Calculated properties

chalcopyrite copper aluminum disulfide [I$\bar{4}$2d], Li at the Cu position (Li$_\text{Cu}$), 1 in 10 / r2SCAN+D3(BJ)-ATM / substitution energy -1.98 eV
alpha-GeSe [Pnma], S substituting for Se, 1 in 16 / r2SCAN+rVV10 / substitution energy -0.22 eV
epsilon-InSe [P-6m2], Zn substituting for In (site 2 of 2), 1 in 16 / r2SCAN+D3(BJ) (remark: doubtful) / substitution energy 0.73 eV
MnCo$_2$Si [P4/mmm], Sb at the Si position (Sb$_\text{Si}$), 1 in 8 / DFT-r2SCAN / substitution energy 1.84 eV
β-lithium orthotantalate [C2/c], Pt at the Li position (Pt$_\text{Li}$) (site 3 of 3), 1 in 12 / DFT-PBEsol / substitution energy 6.59 eV
Cd$_2$Hg$_3$Zn$_2$Te$_7$ [P1], Au at the Hg position (Au$_\text{Hg}$) (site 3 of 3), 1 in 6 / optB88-vdW (remark: doubtful: it includes the strain energy of another functional's geometry) / substitution energy 0.64 eV
MgSnO2 [Ama2], N substituting for O (next to 1 Mg and 3 Sn), 1 in 16 / revTPSS (remark: doubtful: it includes the strain energy of another functional's geometry) / substitution energy 4.34 eV
CsRbAuP [Amm2], S at the P position (S$_\text{P}$) (6-fold site), 1 in 8 / PET-OMat-S+D3(BJ) (machine-learned potential) / substitution energy -0.87 eV
PtCu3 [Pm-3m], Cr substituting for Cu, 1 in 24 / r2SCAN+rVV10 (remark: doubtful: it includes the strain energy of another functional's geometry) / substitution energy 0.10 eV
CuIn$_2$Bi$_2$ [C2/c], Cd at the In position (Cd$_\text{In}$), 1 in 12 / DFT-PBEsol / substitution energy 0.12 eV
Pb4SSe2Te [Cmmm], P substituting for Se, 1 in 8 / SevenNet-0 (machine-learned potential) / substitution energy 1.52 eV
RhIrAl$_4$ [P4/mmm], Ni at the Rh position (Ni$_\text{Rh}$), 1 in 4 / MACE-MPA-0 (machine-learned potential) / substitution energy 0.90 eV
Pb$_2$CdSn$_3$S$_6$ [P$\bar{1}$], Al at the Cd position (Al$_\text{Cd}$), 1 in 4 / PET-OMAD-S (machine-learned potential) / substitution energy -0.53 eV
YScO$_2$ [R$\bar{3}$m], Bi at the Sc position (Bi$_\text{Sc}$), 1 in 7 / r2SCAN+rVV10 (remark: doubtful) / substitution energy 1.06 eV
HfTi$_7$C$_2$N$_2$ [Pmm2], Si at the C position (Si$_\text{C}$) (site 2 of 2), 1 in 8 / r2SCAN-L (remark: doubtful: it includes the strain energy of another functional's geometry) / substitution energy 2.85 eV
Bi$_2$Sb$_2$STe$_5$ [P$\bar{1}$], Sn at the Sb position (Sn$_\text{Sb}$), 1 in 6 / rVV10 / substitution energy -0.14 eV
A15 trivanadium silicide [Pm$\bar{3}$n], Be at the Si position (Be$_\text{Si}$), 1 in 8 / DFT-r2SCAN / substitution energy 2.23 eV
ScNi6Ge4 [P-6m2], Ga substituting for Ge (9-fold site), 1 in 12 / DFT-r2SCAN / substitution energy 0.06 eV
jacobsite (manganese ferrite), Pt at the Fe position (Pt$_\text{Fe}$), 1 in 8 / DFT-PBEsol (remark: doubtful) / substitution energy 3.52 eV
Ba$_2$AuO$_2$Br [R$\bar{3}$m], S at the Br position (S$_\text{Br}$), 1 in 4 / vdW-DF2 / substitution energy 2.30 eV
2H-tantalum disulfide [P6$_3$/mmc], Si at the S position (Si$_\text{S}$), 1 in 16 / vdW-DF3-opt1 (remark: doubtful: it includes the strain energy of another functional's geometry) / substitution energy 3.07 eV
La$_3$Te$_2$S [P$\bar{3}$m1], Br at the Te position (Br$_\text{Te}$), 1 in 8 / BEEF-vdW (remark: doubtful: it includes the strain energy of another functional's geometry) / substitution energy 0.28 eV
Al$_7$P$_4$As$_3$ [R3], S at the P position (S$_\text{P}$) (site 2 of 2), 1 in 12 / DFT-HSE06 (remark: doubtful: it includes the strain energy of another functional's geometry) / substitution energy 0.59 eV
CuInTe2 [I-42d], Ta substituting for In, 1 in 8 / r2SCAN+rVV10 (remark: doubtful: it includes the strain energy of another functional's geometry) / substitution energy 2.16 eV
SnGe3 [Cm], In substituting for Ge (site 10 of 12), 1 in 36 / DFT-r2SCAN / substitution energy 0.17 eV
CoAu$_2$Cu$_3$Sn$_6$ [P3m1], Zn at the Cu position (Zn$_\text{Cu}$) (next to 1 Co, 1 Cu and 6 Sn), 1 in 9 / r2SCAN+rVV10 (remark: doubtful: it includes the strain energy of another functional's geometry) / substitution energy -0.01 eV
AgCuCdSiS$_4$ [I$\bar{4}$], Sb at the Cd position (Sb$_\text{Cd}$), 1 in 4 / MACE-MPA-0+D3(BJ) (machine-learned potential) / substitution energy 1.85 eV
Zr$_4$NiZn$_3$ [P4/mmm], Cd at the Zn position (Cd$_\text{Zn}$) (site 2 of 2), 1 in 12 / DFT-r2SCAN / substitution energy 0.65 eV
tetragonal SrTiO3 [I4/mcm], Ce substituting for Sr, 1 in 8 / DFT-PBEsol / substitution energy -0.43 eV
Pd$_3$In [Pm$\bar{3}$m], Cd at the Pd position (Cd$_\text{Pd}$), 1 in 24 / DFT-r2SCAN / substitution energy -0.53 eV
MgCdZn$_6$S$_8$ [P$\bar{4}$2m], Hg at the Zn position (Hg$_\text{Zn}$) (site 1 of 3), 1 in 12 / DFT-r2SCAN / substitution energy 1.55 eV
cadmium oxalate [P2$_1$/c], Si at the C position (Si$_\text{C}$), 1 in 8 / DFT-HSE06 / substitution energy -1.89 eV